an MFM capacitor at 0 V (ferroelectric: Pca21 Hf0.5Zr0.5O2 (001), both electrodes: Si-terminated CoSi2 (001)) (8 cation planes thick, ordered alloy, fluorite-type CoSi2 strained to fit the film, abrupt single-domain model, polarization counted from cubic fluorite, with 1 O removed for each outermost cation at its top interface, polarized toward the top interface, at the interface that the polarization points toward) was studied in r2SCAN+rVV10 (remark: not checked against measurements; the electrode is strained by up to 5.1%; the film reconstructed here), where its areal density of contacts between zirconium in the film and silicon in the electrode equals 15.1 per nm², its shortest Zr(film)–Si(electrode) distance equals 2.78 Å, its average contact length d_avg from zirconium in the film to silicon in the electrode equals 2.81 Å, its areal density of contacts between hafnium in the film and silicon in the electrode equals 15.1 per nm², its shortest Hf(film)–Si(electrode) distance equals 2.80 Å and its average contact length d_avg from hafnium in the film to silicon in the electrode equals 2.84 Å.